Compound, Symmetry, Case, Method, Calculated E_gap [eV]
Pt2Cu5Ge, Pbam, "(100) surface, 10.5 Å film", HSE06 hybrid DFT, 0.00